Ga4SnO7 (space group Pmn2_1) (at 300 K) was studied in DFT (r2SCAN), where its cubic anharmonic force as a percentage of the harmonic force at classical thermal displacements equals 17, its percentage share of four-phonon interactions in the scattering of heat-conducting phonons equals 19 and its wave-like tunneling share of κ_L in percent equals 8.
graphite (C) (space group P6_3/mmc) (at 300 K) was studied in r²SCAN+rVV10, where its cubic anharmonic force as a percentage of the harmonic force at classical thermal displacements equals 8, its percentage share of four-phonon interactions in the scattering of heat-conducting phonons equals 3 and its wave-like tunneling share of κ_L in percent equals 0.00.
NiSeO2 (space group P1) (at 300 K) was studied in r²SCAN+U, where its cubic anharmonic force as a percentage of the harmonic force at classical thermal displacements equals 18, its percentage share of four-phonon interactions in the scattering of heat-conducting phonons equals 11 and its wave-like tunneling share of κ_L in percent equals 4.
Within r²SCAN+rVV10, MgPSeS2 (space group C2/m) (at 600 K) is found to have a cubic anharmonic force as a percentage of the harmonic force at classical thermal displacements of 22, a percentage share of four-phonon interactions in the scattering of heat-conducting phonons of 11 and a wave-like tunneling share of κ_L in percent of 6.
Zn2TeS (space group Cm) (at 600 K) was studied in DFT (r2SCAN), where its cubic anharmonic force as a percentage of the harmonic force at classical thermal displacements equals 29, its percentage share of four-phonon interactions in the scattering of heat-conducting phonons equals 26 and its wave-like tunneling share of κ_L in percent equals 3.
SrAuScS3 (space group P2_1/m) (at 300 K) was studied in DFT (r2SCAN), where its cubic anharmonic force as a percentage of the harmonic force at classical thermal displacements equals 20, its percentage share of four-phonon interactions in the scattering of heat-conducting phonons equals 13 and its wave-like tunneling share of κ_L in percent equals 9.
LiBeBO3 (space group P-1) (at 600 K) was studied in DFT (r2SCAN), where its cubic anharmonic force as a percentage of the harmonic force at classical thermal displacements equals 19, its percentage share of four-phonon interactions in the scattering of heat-conducting phonons equals 17 and its wave-like tunneling share of κ_L in percent equals 9.
Within r²SCAN+rVV10, Rb4La3YS8 (space group R-3m) (at 600 K) is found to have a cubic anharmonic force as a percentage of the harmonic force at classical thermal displacements of 27 and a percentage share of four-phonon interactions in the scattering of heat-conducting phonons of 13.